Computed values

1. strontium magnesium tin nitride (SrMg3SnN4) (Cm, monoclinic), (0 1 0) face, thickness t = 5.2 Å: r2SCAN ionization potential 3.91 eV
2. (1 0 0)-oriented ordered CdSe0.8Te0.2 surface (I-4, tetragonal), thickness t = 4.9 Å: LDA ionization potential 5.74 eV
3. InSrBF6 (P1, triclinic), freestanding sheet, 1L nanosheet: TM (remark: doubtful) ionization potential 7.03 eV
4. (1 0 0)-oriented AlIn2N2As surface (Imm2, orthorhombic), thickness t = 3.7 Å: HSE06 ionization potential 5.92 eV
5. (11-20)-oriented Zn2Hg2S3Te surface (P3m1, trigonal), thickness t = 4.0 Å: HSE06 ionization potential 6.26 eV
6. magnesium vanadium oxide (Mg2V2O7) (C2/m, monoclinic), (1 1 0) face, thickness t = 15.1 Å: MS1 ionization potential 7.63 eV
7. LiCaAs, (001) film, about 8 Å thick: HSE06 ionization potential 2.89 eV
8. (10-10)-oriented ordered Sn0.25Si0.25Ge0.5 surface (P-3m1, trigonal), slab thickness 14.3 Å, H-passivated: HSE06 ionization potential 4.57 eV